Computed values

We ran PET-MAD-S 1.6 (machine-learned potential) on a Cd dopant on a Li site in LiHg3 (P6_3/mmc, no. 194) (under +1.2% of biaxial strain in the (0001) plane, 1 in 6) and found that its substitutional energy is 0.99 eV.
We ran r2SCAN+rVV10 on a Fe dopant on a Cr site in WCr2P3 (P-6m2, no. 187) (1 in 8) (remark: doubtful) and found that its substitutional energy is 0.44 eV.
When a Pb dopant on an In site in Ba3In2O5F2 (I4/mmm, no. 139) (1 in 4) is calculated with DFT-PBEsol, the substitutional energy is 2.21 eV.
We ran DFT (r2SCAN) on Zn substituting for Ga in ScGaAl2N4 (Pm) (1 in 4) and found that its substitutional energy is 2.72 eV.
When a Sb dopant on a Se site in Ga2SeS (P-6m2, no. 187) (1 in 8) is calculated with DFT (LDA) (remark: doubtful: it includes the strain energy of another functional's geometry), the substitutional energy is 2.07 eV.
When a Ga dopant on a Ge site in WGeSi (I4mm, no. 107) (1 in 9) is calculated with DFT (r2SCAN), the substitutional energy is -0.29 eV.
We ran vdW-DF-cx on a Bi dopant on a Zr site in K2NiF4-type Ba2ZrO4 (1 in 5) (remark: doubtful: it includes the strain energy of another functional's geometry) and found that its substitutional energy is 8.65 eV.
We ran DFT (r2SCAN) on a Ga dopant on a Si site in chromium silicon tritelluride (CrSiTe3) (R-3, no. 148) (1 in 6) (remark: doubtful: it includes the strain energy of another functional's geometry) and found that its substitutional energy is 0.40 eV.
When an Al dopant on a Ge site in Ge3Si3N8 (P-6, no. 174) (1 in 6) is calculated with DFT-PBEsol, the substitutional energy is -1.07 eV.
When an In dopant on a Zn site in Ag2Zn (I4/mmm, no. 139) (1 in 9) is calculated with DFT-PBE, the substitutional energy is 0.23 eV.
We ran DFT-PBEsol on an Ag dopant on a Hg site in HgBa2CuO4 (P4/mmm, no. 123) (1 in 4) (remark: doubtful: it includes the strain energy of another functional's geometry) and found that its substitutional energy is 0.41 eV.
When a Se dopant on an As site in rock-salt aluminium arsenide (Fm-3m, no. 225) (1 in 27) is calculated with DFT (LDA) (remark: doubtful: it includes the strain energy of another functional's geometry), the substitutional energy is -0.95 eV.
When a S dopant on a Br site in CuBrI (P-4m2, no. 115) (1 in 8) is calculated with PET-OMat-S (machine-learned potential) (remark: doubtful: it includes the strain energy of another functional's geometry), the substitutional energy is 1.51 eV.
We ran DFT-PBE on Fe substituting for Mn in wolframite-type MnMoO4 (P2/c) (1 in 4) (remark: not the ground state; doubtful: it includes the strain energy of another functional's geometry) and found that its substitutional energy is 1.29 eV.
We ran DFT-PBEsol on a B dopant on a Si site in alpha-cristobalite silicon(IV) oxide (1 in 8) and found that its substitutional energy is 4.05 eV.
When Hg substituting for Al (site 1 of 4) in NaZrAl4 (Pm) (1 in 16) is calculated with DFT (LDA) (remark: doubtful: it includes the strain energy of another functional's geometry), the substitutional energy is -0.09 eV.
When a Sb dopant on a Ge site in Cd2Zn2SiGeS8 (C2/m, no. 12) (1 in 4) is calculated with DFT-PBE, the substitutional energy is 0.17 eV.
We ran DFT-PBEsol on a Fe dopant on a Ni site in nickel disilicide (NiSi2) (Fm-3m, no. 225) (1 in 8) and found that its substitutional energy is -0.79 eV.
When Sn substituting for Sb in Al3As2Sb (P3m1) (1 in 4) is calculated with DFT-PBEsol, the substitutional energy is 0.89 eV.
We ran DFT (LDA) on a Ga dopant on a Sn site in SnGe7 (Cm, no. 8) (1 in 4) and found that its substitutional energy is -0.24 eV.
We ran DFT-PBEsol on a Cr dopant on a Fe site in BaFe2Al9 (P6/mmm, no. 191) (1 in 4) (remark: doubtful: it includes the strain energy of another functional's geometry) and found that its substitutional energy is 1.71 eV.
When a Cd dopant on a Ga site (next to 4 Ga and 8 Ta) in Ta2Ga3 (P4/m, no. 83) (1 in 18) is calculated with DFT (LDA) (remark: doubtful: it includes the strain energy of another functional's geometry), the substitutional energy is 0.51 eV.
We ran DFT (LDA) on a P dopant on an O site (next to 4 Mg and 2 Zn) in Mg6CrZnO8 (P4/mmm, no. 123) (1 in 16) (remark: doubtful: it includes the strain energy of another functional's geometry) and found that its substitutional energy is 6.72 eV.
When a Se dopant on a Cl site in CsHClF (Ima2, no. 46) (1 in 8) is calculated with DFT (LDA) (remark: doubtful: it includes the strain energy of another functional's geometry), the substitutional energy is 3.44 eV.
When a Ni dopant on a Cu site in pyrite copper disulphide (1 in 8) is calculated with DFT (LDA) (remark: doubtful: it includes the strain energy of another functional's geometry), the substitutional energy is -0.73 eV.
When a Mn dopant on a Cu site in CoCuAl (F-43m, no. 216) (1 in 8) is calculated with DFT-PBEsol, the substitutional energy is -0.07 eV.
We ran PBE+D3 on an Al dopant on a Ga site (4-fold site) in Ga4SnO8 (C2/m, no. 12) (1 in 8) (remark: doubtful: it includes the strain energy of another functional's geometry) and found that its substitutional energy is -2.92 eV.
We ran DFT (r2SCAN) on Nb substituting for Sn in SnPtS2Se2 (P3m1) (1 in 4) (remark: doubtful: it includes the strain energy of another functional's geometry) and found that its substitutional energy is -1.49 eV.
We ran SevenNet-l3i5 (machine-learned potential) on N substituting for O (next to 5 Mg and 1 Zn) in Mg5ZnO6 (C2/m) (1 in 12) and found that its substitutional energy is 5.18 eV.
We ran MACE-MPA-0 (machine-learned potential) on a Se dopant on a N site in aluminium nitride (AlN) (under +0.75% of biaxial strain in the (0001) plane, 1 in 18) and found that its substitutional energy is 3.50 eV.
When an As dopant on a S site (next to 3 Hg and 1 Zn) in MgHgZn2S4 (P3m1, no. 156) (1 in 16) is calculated with SevenNet-0 (machine-learned potential), the substitutional energy is 1.08 eV.
When B substituting for C in rock-salt TaC (Fm-3m) (1 in 16) is calculated with optB88-vdW (remark: doubtful: it includes the strain energy of another functional's geometry), the substitutional energy is 0.20 eV.